DFT results

| Crystal | Symmetry | System | Functional | Remark | Solution energy at the highest saddle (against bulk Nb) [eV] |
|---|---|---|---|---|---|
| tetragonal MoSi₂ | I4/mmm | diffusion of interstitial niobium | PBEsol on r2SCAN geometries | not checked against measurements; may not be converged with the cell's size | 8.78 |